Simulation summary

DFT (PBEsol) gives triclinic Na$_2$InSbIBr$_5$ in No. 1 a hole effective mass (harmonic mean over directions) of 0.411 mₑ, an isotropic shear modulus μ (Hill approximation) of 4.92 GPa, an E$_{VRH}$ of 13.41 GPa, an ω$_{max}$(Γ) of the simulation cell of 163.4 cm^-1, an alloy formation enthalpy from the R3 parent compounds Na$_2$InSbI$_6$ and Na$_2$InSbBr$_6$ of 4.753 meV atom⁻¹ and a VRH Poisson's ratio of 0.361.
WC predicts that monoclinic BaCa$_2$Pb$_3$S$_6$ in No. 12 has a hole effective mass (harmonic mean over directions) of 0.329 mₑ, an ω$_{max}$(Γ) of the simulation cell of 253.7 cm^-1 and an alloy formation enthalpy from the R$\bar{3}$m parent compounds CaPbS$_2$ and BaPbS$_2$ of 13.88 meV atom⁻¹.
AM05 gives tetragonal Fr$_2$KScBr$_2$Cl$_4$ in No. 139 (remark: doubtful) a hole effective mass (harmonic mean over directions) of 2.110 mₑ.
MGGAC predicts that rhombohedral In$_2$Ga$_3$AsP$_4$ in No. 160 has a hole effective mass (harmonic mean over directions) of 0.316 mₑ.
DFT (PBEsol) predicts that rhombohedral Pb$_3$Hg$_2$SSe$_4$ in No. 160 has a hole effective mass (harmonic mean over directions) of 0.629 mₑ.
TASK gives monoclinic Zr$_2$S$_3$Se in No. 6 a hole effective mass (harmonic mean over directions) of 0.854 mₑ.
DFT (LDA) gives tetragonal KLiMgS$_2$ in No. 119 a hole effective mass (harmonic mean over directions) of 1.166 mₑ.
r2SCAN+D3(BJ) predicts that Sc2Ga2AlN5 in R3m has a hole effective mass (harmonic mean over directions) of 0.686 mₑ.
DFT (LDA) predicts that SrPdH4 in Immm has a hole effective mass (harmonic mean over directions) of 0.645 mₑ, an isotropic shear modulus μ (Hill approximation) of 19.59 GPa, an E$_{VRH}$ of 51.38 GPa, a VRH Poisson's ratio of 0.311 and a longitudinal sound speed in the polycrystalline material of 3.853 km s⁻¹.
r2SCAN+D3(BJ) predicts that orthorhombic GaSBr in No. 31 (remark: doubtful) has a hole effective mass (harmonic mean over directions) of 1.218 mₑ.
AK13 gives monoclinic Zn$_5$NiO$_6$ in No. 12 a hole effective mass (harmonic mean over directions) of 1.177 mₑ and a maximum local spin moment of 1.634 μB.
DFT (PBEsol) predicts that orthorhombic B$_3$N$_2$P in No. 21 has a hole effective mass (harmonic mean over directions) of 0.380 mₑ, an isotropic shear modulus μ (Hill approximation) of 247.2 GPa, an E$_{VRH}$ of 567.4 GPa, a VRH Poisson's ratio of 0.148 and a Vickers hardness H$_V$ from an empirical formula of 37.33 GPa.
DFT (PBEsol) gives CsRbCd2P2 in P4mm a hole effective mass (harmonic mean over directions) of 0.456 mₑ, an isotropic shear modulus μ (Hill approximation) of 15.72 GPa, an E$_{VRH}$ of 38.62 GPa, an elastic stiffness c11 of 65.26 GPa and an elastic stiffness c12 of 11.97 GPa.
DFT (PBEsol) predicts that CdZn2Se2Te in Cmc21 has a hole effective mass (harmonic mean over directions) of 0.205 mₑ, an isotropic shear modulus μ (Hill approximation) of 21.51 GPa, an E$_{VRH}$ of 57.11 GPa, a VRH Poisson's ratio of 0.328 and a longitudinal sound speed in the polycrystalline material of 3.850 km s⁻¹.
SG4 predicts that rhombohedral LaBiGa$_2$O$_6$ in No. 146 has a hole effective mass (harmonic mean over directions) of 1.626 mₑ.
AM05 predicts that RbB2NbO6 in R-3 (remark: doubtful) has a hole effective mass (harmonic mean over directions) of 2.018 mₑ.
AK13 predicts that trigonal KBaBiI$_6$ in No. 149 (remark: doubtful) has a hole effective mass (harmonic mean over directions) of 7.521 mₑ.
LDA+U predicts that Cu3AlGa2S6 in C2/m (remark: doubtful) has a hole effective mass (harmonic mean over directions) of 0.576 mₑ.
LAK predicts that Sn2Sb2STe4 in P-3m1 has a hole effective mass (harmonic mean over directions) of 0.073 mₑ.
rev-vdW-DF2 gives rhombohedral NaGaIn$_2$Cl$_6$ in No. 148 (remark: doubtful) a hole effective mass (harmonic mean over directions) of 1.298 mₑ.
mBEEF predicts that rhombohedral ScSb$_3$Se$_6$ in No. 160 has a hole effective mass (harmonic mean over directions) of 0.644 mₑ.
DFT (PBEsol) gives Sr2TaNO3 in Cmcm (remark: doubtful) a hole effective mass (harmonic mean over directions) of 0.436 mₑ.
DFT (r2SCAN) gives triclinic Mg$_2$ZnCd$_3$Se$_6$ in No. 1 a hole effective mass (harmonic mean over directions) of 0.451 mₑ, an isotropic shear modulus μ (Hill approximation) of 17.39 GPa, an E$_{VRH}$ of 46.97 GPa, an ω$_{max}$(Γ) of the simulation cell of 285.6 cm^-1, an alloy formation enthalpy from the Cmc21 parent compounds MgZn$_2$Se$_3$ and MgCd$_2$Se$_3$ of 3.223 meV atom⁻¹ and a VRH Poisson's ratio of 0.351.
rVV10 predicts that monoclinic YClIBr in No. 5 has a hole effective mass (harmonic mean over directions) of 1.218 mₑ, an isotropic shear modulus μ (Hill approximation) of 4.96 GPa, an E$_{VRH}$ of 12.99 GPa, an ω$_{max}$(Γ) of the simulation cell of 250.2 cm^-1, an alloy formation enthalpy from the C2/m parent compounds YClBr$_2$ and YClI$_2$ of 3.129 meV atom⁻¹ and a VRH Poisson's ratio of 0.310.